Calculations on a free-standing (100) film of 6 cation layers cut from α-PbO2-type (Pbcn) TiO2 (indexed on a 4.5 × 5.5 × 4.9 Å cell, with 3 H2O taken up on each face per 27 Å² cell) with r²SCAN on r²SCAN+rVV10 geometries (remark: not checked against measurements; these methods wrongly put other TiO2 phases below rutile) yield an energy above the bulk rutile polymorph (P42/mnm) plus free H<sub>2</sub>O at 0 K of -127.6 meV per cation and an excess energy of the underlying bulk polymorph over bulk rutile (P42/mnm) of -19.5 meV per cation.